Relaxed structures from a DFT study of GaSb (F-43m); in compression along [110]

They can include metastable forms, forms that only their symmetry keeps from distorting, and reference structures, such as a clean host or a free molecule. Many lattices were held, and may come from another functional.

The crystal (GaSb), relaxed in r2SCAN with its compressive strain held at 0.8% and its other strains free:
{"group": "Imm2", "cell": {"a": 4.304, "b": 4.339, "c": 6.156}, "sites": [["Ga", "2a", 0, 0, 0.9994], ["Sb", "2b", 0, 0.5, 0.7506]]}

The crystal (GaSb), relaxed in r2SCAN with its compressive strain held at 2% and its other strains free:
{"group": "Imm2", "cell": {"a": 4.252, "b": 4.34, "c": 6.187}, "sites": [["Ga", "2b", 0, 0.5, 0.9986], ["Sb", "2a", 0, 0, 0.7514]]}

The crystal (GaSb), relaxed in r2SCAN with its compressive strain held at 4% and its other strains free:
{"group": "Imm2", "cell": {"a": 4.165, "b": 4.343, "c": 6.235}, "sites": [["Ga", "2a", 0, 0, 0.9971], ["Sb", "2b", 0, 0.5, 0.7529]]}

The crystal (GaSb), relaxed in r2SCAN with its compressive strain held at 6% and its other strains free:
{"group": "Imm2", "cell": {"a": 4.078, "b": 4.349, "c": 6.281}, "sites": [["Ga", "2a", 0, 0, 0.9954], ["Sb", "2b", 0, 0.5, 0.7546]]}

The crystal (GaSb), relaxed in r2SCAN with its compressive strain held at 8% and its other strains free:
{"group": "Imm2", "cell": {"a": 3.991, "b": 4.355, "c": 6.331}, "sites": [["Ga", "2a", 0, 0, 0.9937], ["Sb", "2b", 0, 0.5, 0.7563]]}

The crystal (GaSb), relaxed in r2SCAN with its compressive strain held at 10% and its other strains free:
{"group": "Imm2", "cell": {"a": 3.904, "b": 4.361, "c": 6.379}, "sites": [["Ga", "2b", 0, 0.5, 0.992], ["Sb", "2a", 0, 0, 0.758]]}

The crystal (GaSb), relaxed in r2SCAN with its compressive strain held at 12% and its other strains free:
{"group": "Imm2", "cell": {"a": 3.818, "b": 4.378, "c": 6.432}, "sites": [["Ga", "2a", 0, 0, 0.9897], ["Sb", "2b", 0, 0.5, 0.7603]]}

The crystal (GaSb), relaxed in r2SCAN with its compressive strain held at 14% and its other strains free:
{"group": "Imm2", "cell": {"a": 3.731, "b": 4.403, "c": 6.482}, "sites": [["Ga", "2a", 0, 0, 0.9872], ["Sb", "2b", 0, 0.5, 0.7628]]}

The crystal (GaSb), relaxed in r2SCAN with its compressive strain held at 16% and its other strains free:
{"group": "Imm2", "cell": {"a": 3.644, "b": 4.516, "c": 6.462}, "sites": [["Ga", "2a", 0, 0, 0.9814], ["Sb", "2b", 0, 0.5, 0.7686]]}

The crystal (GaSb), relaxed in r2SCAN with its compressive strain held at 14.64% and its other strains free:
{"group": "Imm2", "cell": {"a": 3.703, "b": 4.432, "c": 6.474}, "sites": [["Ga", "2b", 0, 0.5, 0.9855], ["Sb", "2a", 0, 0, 0.7645]]}

The crystal (GaSb), relaxed in PBEsol with its compressive strain held at 0.8% and its other strains free:
{"group": "Imm2", "cell": {"a": 4.288, "b": 4.324, "c": 6.133}, "sites": [["Ga", "2a", 0, 0, 0.9994], ["Sb", "2b", 0, 0.5, 0.7506]]}

The crystal (GaSb), relaxed in PBEsol with its compressive strain held at 2% and its other strains free:
{"group": "Imm2", "cell": {"a": 4.236, "b": 4.325, "c": 6.166}, "sites": [["Ga", "2a", 0, 0, 0.9985], ["Sb", "2b", 0, 0.5, 0.7515]]}

The crystal (GaSb), relaxed in PBEsol with its compressive strain held at 4% and its other strains free:
{"group": "Imm2", "cell": {"a": 4.149, "b": 4.329, "c": 6.217}, "sites": [["Ga", "2a", 0, 0, 0.9968], ["Sb", "2b", 0, 0.5, 0.7532]]}

The crystal (GaSb), relaxed in PBEsol with its compressive strain held at 6% and its other strains free:
{"group": "Imm2", "cell": {"a": 4.063, "b": 4.337, "c": 6.269}, "sites": [["Ga", "2a", 0, 0, 0.995], ["Sb", "2b", 0, 0.5, 0.755]]}

The crystal (GaSb), relaxed in PBEsol with its compressive strain held at 8% and its other strains free:
{"group": "Imm2", "cell": {"a": 3.977, "b": 4.346, "c": 6.32}, "sites": [["Ga", "2a", 0, 0, 0.9931], ["Sb", "2b", 0, 0.5, 0.7569]]}

The crystal (GaSb), relaxed in PBEsol with its compressive strain held at 10% and its other strains free:
{"group": "Imm2", "cell": {"a": 3.89, "b": 4.356, "c": 6.37}, "sites": [["Ga", "2b", 0, 0.5, 0.9913], ["Sb", "2a", 0, 0, 0.7587]]}

The crystal (GaSb), relaxed in PBEsol with its compressive strain held at 12% and its other strains free:
{"group": "Imm2", "cell": {"a": 3.804, "b": 4.383, "c": 6.424}, "sites": [["Ga", "2a", 0, 0, 0.9885], ["Sb", "2b", 0, 0.5, 0.7615]]}

The crystal (GaSb), relaxed in PBEsol with its compressive strain held at 16% and its other strains free:
{"group": "Imm2", "cell": {"a": 3.631, "b": 4.561, "c": 6.439}, "sites": [["Ga", "2a", 0, 0, 0.9787], ["Sb", "2b", 0, 0.5, 0.7713]]}

The crystal (GaSb), relaxed in PBEsol with its compressive strain held at 15% and its other strains free:
{"group": "Imm2", "cell": {"a": 3.674, "b": 4.506, "c": 6.43}, "sites": [["Ga", "2b", 0, 0.5, 0.9814], ["Sb", "2a", 0, 0, 0.7686]]}

The crystal (GaSb), relaxed in PBEsol with its compressive strain held at 14.5% and its other strains free:
{"group": "Imm2", "cell": {"a": 3.696, "b": 4.454, "c": 6.461}, "sites": [["Ga", "2a", 0, 0, 0.9837], ["Sb", "2b", 0, 0.5, 0.7663]]}

The crystal (GaSb), relaxed in PBEsol with its compressive strain held at 14% and its other strains free:
{"group": "Imm2", "cell": {"a": 3.717, "b": 4.446, "c": 6.437}, "sites": [["Ga", "2a", 0, 0, 0.9844], ["Sb", "2b", 0, 0.5, 0.7656]]}

The crystal (GaSb), relaxed in PBEsol with its compressive strain held at 13% and its other strains free:
{"group": "Imm2", "cell": {"a": 3.76, "b": 4.415, "c": 6.422}, "sites": [["Ga", "2a", 0, 0, 0.9864], ["Sb", "2b", 0, 0.5, 0.7636]]}

The crystal (GaSb), relaxed in RPBE with its compressive strain held at 0.8% and its other strains free:
{"group": "Imm2", "cell": {"a": 4.407, "b": 4.444, "c": 6.308}, "sites": [["Ga", "2a", 0, 0, 0.9994], ["Sb", "2b", 0, 0.5, 0.7506]]}

The crystal (GaSb), relaxed in RPBE with its compressive strain held at 2% and its other strains free:
{"group": "Imm2", "cell": {"a": 4.354, "b": 4.444, "c": 6.336}, "sites": [["Ga", "2b", 0, 0.5, 0.9987], ["Sb", "2a", 0, 0, 0.7513]]}

The crystal (GaSb), relaxed in RPBE with its compressive strain held at 4% and its other strains free:
{"group": "Imm2", "cell": {"a": 4.265, "b": 4.449, "c": 6.381}, "sites": [["Ga", "2a", 0, 0, 0.9972], ["Sb", "2b", 0, 0.5, 0.7528]]}

The crystal (GaSb), relaxed in RPBE with its compressive strain held at 6% and its other strains free:
{"group": "Imm2", "cell": {"a": 4.176, "b": 4.455, "c": 6.427}, "sites": [["Ga", "2a", 0, 0, 0.9956], ["Sb", "2b", 0, 0.5, 0.7544]]}

The crystal (GaSb), relaxed in RPBE with its compressive strain held at 8% and its other strains free:
{"group": "Imm2", "cell": {"a": 4.087, "b": 4.462, "c": 6.481}, "sites": [["Ga", "2a", 0, 0, 0.9939], ["Sb", "2b", 0, 0.5, 0.7561]]}

The crystal (GaSb), relaxed in RPBE with its compressive strain held at 10% and its other strains free:
{"group": "Imm2", "cell": {"a": 3.999, "b": 4.473, "c": 6.533}, "sites": [["Ga", "2a", 0, 0, 0.9919], ["Sb", "2b", 0, 0.5, 0.7581]]}

The crystal (GaSb), relaxed in RPBE with its compressive strain held at 12% and its other strains free:
{"group": "Imm2", "cell": {"a": 3.91, "b": 4.491, "c": 6.59}, "sites": [["Ga", "2a", 0, 0, 0.9897], ["Sb", "2b", 0, 0.5, 0.7603]]}

The crystal (GaSb), relaxed in RPBE with its compressive strain held at 14% and its other strains free:
{"group": "Imm2", "cell": {"a": 3.821, "b": 4.523, "c": 6.656}, "sites": [["Ga", "2a", 0, 0, 0.9869], ["Sb", "2b", 0, 0.5, 0.7631]]}

The crystal (GaSb), relaxed in RPBE with its compressive strain held at 16% and its other strains free:
{"group": "Imm2", "cell": {"a": 3.732, "b": 4.593, "c": 6.738}, "sites": [["Ga", "2a", 0, 0, 0.9831], ["Sb", "2b", 0, 0.5, 0.7669]]}

The crystal (GaSb), relaxed in RPBE with its compressive strain held at 15.5% and its other strains free:
{"group": "Imm2", "cell": {"a": 3.754, "b": 4.564, "c": 6.716}, "sites": [["Ga", "2a", 0, 0, 0.9844], ["Sb", "2b", 0, 0.5, 0.7656]]}

The crystal (GaSb), relaxed in RPBE with its compressive strain held at 15% and its other strains free:
{"group": "Imm2", "cell": {"a": 3.776, "b": 4.548, "c": 6.694}, "sites": [["Ga", "2a", 0, 0, 0.9854], ["Sb", "2b", 0, 0.5, 0.7646]]}
